{"formula": "GaN", "case": "F–vacancy pair moving on the N sublattice, wurtzite, +3 charge state", "xc": "RPA+ on HSE06's orbitals", "remark": "The guest and the vacancy have formal charges of one sign, so they may repel, and be kept together only by the definition; this method missed its lab check", "migration barrier (within the (0 0 1) plane) [eV]": 3.46}
{"formula": "TiO₂", "sg": "P4₂/mnm", "case": "Fe interstitial migration, rutile, +3 charge state, unpaired electrons: 3", "xc": "hybrid DFT (HSE06)", "remark": "The test that the top is a first-order saddle didn't settle; If the spin changes on the way, to 5 unpaired electrons, the barrier in r2SCAN could be as low as 0.20 eV; In HSE06 the form with 5 unpaired electrons is 0.30 eV lower, and its own barrier is 0.24 eV", "migration barrier (along [0 0 1]) [eV]": 0.68}
{"formula": "ZnSe", "sg": "F4̄3m", "case": "Ni interstitial migration, zinc-blende, neutral", "xc": "DFT (r2SCAN)", "migration barrier (in all three dimensions) [eV]": 0.49}
{"formula": "GaP", "case": "Cu migration by the interstitial mechanism, zinc-blende, charge +1", "xc": "DFT (r2SCAN)", "migration barrier (in all three dimensions) [eV]": 0.48}
{"formula": "Au", "sg": "Fm-3m", "case": "Au migration by the interstitial mechanism, path: the easiest", "xc": "r2SCAN on a learned potential's paths", "migration barrier [eV]": 0.13}
{"formula": "SnO2", "case": "Cl migration by the vacancy mechanism, rutile, on O's site, paired with a vacancy of O, charge +3", "xc": "DFT (r2SCAN)", "remark": "this method missed its lab check", "migration barrier (in all three dimensions) [eV]": 1.84}
{"formula": "MoS2", "case": "F migration by the interstitial mechanism, bulk 2H, charge -1", "xc": "RPA+ on r2SCAN's orbitals", "remark": "r2SCAN's barrier changed by -0.11 eV from the smaller supercell to the larger, so it may not be converged in the cell's size; this method missed its lab check", "migration barrier (within the (0 0 1) plane) [eV]": 1.15}
{"formula": "C", "case": "Fe interstitial migration, diamond-cubic, +1 charge state, unpaired electrons: 1", "xc": "DFT (r2SCAN)", "migration barrier (in all three dimensions) [eV]": 1.41}
{"formula": "SiC", "sg": "P6₃mc", "case": "Ge interstitial migration, 4H, neutral", "xc": "hybrid DFT (HSE06)", "migration barrier (within the (0 0 1) plane) [eV]": 1.98}
{"formula": "MgO", "case": "F interstitial migration, rock-salt, -1 charge state", "xc": "DFT (r2SCAN)", "remark": "this method missed its lab check", "migration barrier (in all three dimensions) [eV]": 0.83}
{"formula": "ZnO", "case": "Sn migration by the interstitial mechanism, wurtzite, charge +2", "xc": "RPA+ on HSE06's orbitals", "remark": "this method missed its lab check", "migration barrier (within the (0 0 1) plane) [eV]": 1.07}
{"formula": "CaFe2O4-type La₂BaO₄", "case": "O vacancy (V_O) diffusion, ion charge: -2, path: the easiest", "xc": "r2SCAN on a learned potential's paths", "migration barrier [eV]": 0.41}
{"formula": "Bi₂Sr₂O₅", "sg": "Pnma", "case": "Sr vacancy (V_Sr) diffusion, ion charge: 2, path: the easiest", "xc": "r2SCAN on a learned potential's paths", "migration barrier [eV]": 1.41}
{"formula": "BN", "sg": "F4̄3m", "case": "H interstitial migration, zinc-blende, +1 charge state", "xc": "hybrid DFT (HSE06)", "migration barrier (in all three dimensions) [eV]": 0.37}
{"formula": "WS2", "sg": "P63/mmc", "case": "Co migration by the interstitial mechanism, bulk 2H, charge 0, unpaired electrons: 1", "xc": "DFT (r2SCAN)", "migration barrier (within the (0 0 1) plane) [eV]": 1.02}
{"formula": "Si", "case": "Pd interstitial migration, diamond-cubic, neutral", "xc": "CCSD(T) embedded in RPA+", "migration barrier (in all three dimensions) [eV]": 0.20}